Ti₄IrAu (P4/mmm), (110) facet, 4.3 Å film by hybrid DFT (HSE06) -> work function φ 4.25 eV
Zr₃O (P6₃22), scandium replacing zirconium, 1 in 18 by hybrid DFT (HSE06) -> electronic density of states near the Fermi level (within about 0.4 eV) 0.469 states/eV per atom
Ta2InSe2S2 (Cm), neutral Se-on-In antisite, 35-atom cell, from the pure elements by MACE-MPA-0 (machine-learned potential) -> defect formation energy 0.32 eV
TiPtSe₄ (C2/m), isolated sheet, 1 layer by r2SCAN+D3(BJ) -> ionization energy 5.57 eV